{"compound": "Al₄Au₄Sr₃", "space_group": "I4̄3m", "method": "r2SCAN", "R at λ = 450 nm [%]": 58, "R at λ = 550 nm [%]": 58, "R at λ = 633 nm [%]": 59, "R at λ = 650 nm [%]": 59}
{"compound": "Ga₅RhCa", "space_group": "P4/mmm", "method": "r2SCAN", "R at λ = 450 nm [%]": 61, "R at λ = 550 nm [%]": 64, "R at λ = 633 nm [%]": 67, "R at λ = 650 nm [%]": 67}
{"compound": "Y2Ag", "space_group": "Pnma", "method": "r2SCAN", "R at λ = 450 nm [%]": 43, "R at λ = 550 nm [%]": 52, "R at λ = 633 nm [%]": 53, "R at λ = 650 nm [%]": 53}
{"compound": "LiLaMg2Ge2", "space_group": "P-3m1", "method": "r2SCAN", "R at λ = 450 nm [%]": 46, "R at λ = 550 nm [%]": 48, "R at λ = 633 nm [%]": 46, "R at λ = 650 nm [%]": 46}